{"compound": "amorphous SiO2 with 4.1 OH per nm²", "system": "bis(ethylcyclopentadienyl)ruthenium adsorbed on a full inhibitor layer of octylphosphonic acid (bound by OctPO3H2 + OH* → PC8H18O3* + H2O; 4.1 per nm²), 1.45 nm² cell", "method": "r2SCAN+rVV10", "remark": "one patch of a glass that a learned potential made; the slab has a lower form", "shortest distance from the molecule's H to an inhibitor's H [Å]": 2.22, "height of the precursor's Ru above the undisturbed layer's top heavy atom [Å]": 1.4, "net Bader charge of the adsorbed molecule [e]": 0.01}
{"compound": "W(110)-(2×1)-O (0.5 ML, threefold hollow sites)", "system": "reaction MoO2Cl2 → MoO2Cl* + Cl* at a full inhibitor layer of aniline (bound by aniline → C6H6N* + ½ H2; 3.5 per nm²), less one molecule per cell,, slab cell with a surface area of 1.70 nm²", "method": "r2SCAN+rVV10", "remark": "an unconfirmed saddle", "reacting Mo-Cl distance at the transition state [Å]": 2.56, "reacting Mo-W distance at the transition state [Å]": 2.85, "reacting Cl-W distance at the transition state [Å]": 2.73}
{"compound": "H/O/TiN(111) with a full O layer on the next-layer N sites and an H:O ratio of 1:3, H sitting on O", "system": "methoxo(methyl)bis(methylcyclopentadienyl)hafnium adsorbed, 10 Pa gas pressure, 1.62 nm² cell", "method": "transition-state theory on rev-vdW-DF2//r2SCAN+rVV10", "remark": "not checked against measurements", "log10 of the equilibrium fractional coverage by the intact molecule, ignoring reactions (250 °C)": -6.0}
{"compound": "bare Ru(0001) surface", "system": "reaction CH3S* + H2O → MeSH + OH* at a full inhibitor layer of methanethiol (bound by MeSH → CH3S* + ½ H2; 6.3 per nm²), 10 Pa gas pressure, 1.57 nm² cell", "method": "transition-state theory on r2SCAN+rVV10", "remark": "this method missed its lab check on layers' densities and losses; a higher saddle may lie on the way", "Arrhenius activation energy of the reaction from the adsorbed state (250 °C) [eV]": 1.05, "log10 of the prefactor of the reaction from the adsorbed state in s⁻¹ (250 °C)": 11.8, "log10 of the rate constant of the reaction from the adsorbed state in s⁻¹ (250 °C)": 1.6, "log10 of the reverse rate constant in s⁻¹ (250 °C)": 12.4, "log10 of the reaction probability per collision (250 °C)": -14.2}
{"compound": "amorphous HfO2 with 6.7 OH/nm²", "system": "diethylzinc adsorbed on a full inhibitor layer of (dimethylamino)trimethylsilane (bound by SiMe3(NMe2) + H* → SiC3H9* + C2H7N; 2.5 per nm²), slab cell with a surface area of 1.19 nm²", "method": "transition-state theory on r2SCAN+rVV10", "remark": "not checked against measurements; one patch of a glass that a learned potential made; with estimated vibrations", "Arrhenius activation energy of molecular desorption (250 °C) [eV]": 0.54, "log10 of the prefactor of molecular desorption in s⁻¹ (250 °C)": 17.0, "log10 of the rate constant of molecular desorption in s⁻¹ (150 °C)": 10.6, "log10 of the rate constant of molecular desorption in s⁻¹ (250 °C)": 11.8, "log10 of the rate constant of molecular desorption in s⁻¹ (350 °C)": 12.6}
{"compound": "bare Cu(110) surface", "system": "reaction C5H14NSi* → CH2* + C4H12NSi* at a full inhibitor layer of (dimethylamino)trimethylsilane (bound by SiMe3(NMe2) → SiC5H14N* + ½ H2; 1.9 per nm²), slab cell with a surface area of 1.08 nm²", "method": "transition-state theory on optB88-vdW//r2SCAN+rVV10", "remark": "r2SCAN+rVV10 missed its lab check on layers' densities and losses; the saddle may be that of another motion; with estimated vibrations", "Arrhenius activation energy of the forward reaction (250 °C) [eV]": 1.39, "log10 of the rate constant of the forward reaction in s⁻¹ (250 °C)": 0.2, "log10 of the forward rate per site in s⁻¹, ignoring the reverse reaction (250 °C)": 0.2}